Calculated properties

Task: estimate the r2SCAN meta-GGA result for As4Ni2Pd2Ti2Zr in Pm, #6.
Answer: Zr-site Vzz 4.30 ×10²¹ V/m², ηQ(Zr) 0.69, magnitude of CQ(Zr) 18.3 MHz and highest NQR transition frequency for Zr 5.09 MHz

Q: What does r2SCAN meta-GGA give for CaPt3Ga2 in P6/mmm?
A: The Ca-site Vzz is 0.67 ×10²¹ V/m², the ηQ(Ca) is 0.00, the magnitude of CQ(Ca) is 0.658 MHz, the highest NQR transition frequency for Ca is 0.141 MHz, the Ga-site Vzz is -7.64 ×10²¹ V/m² and the ηQ(Ga) is 0.00.

Q: What does r2SCAN meta-GGA give for CaGa5Rh in P4/mmm, #123?
A: The Ca-site Vzz is -0.31 ×10²¹ V/m², the ηQ(Ca) is 0.00, the magnitude of CQ(Ca) is 0.303 MHz, the highest NQR transition frequency for Ca is 0.065 MHz, the Rh-site Vzz is -1.00 ×10²¹ V/m² and the ηQ(Rh) is 0.00.

Q: What does r2SCAN+rVV10 give for C16H12Cl3FeN2O2 in P-1?
A: The Fe-site Vzz is -7.47 ×10²¹ V/m² and the ηQ(Fe) is 0.24.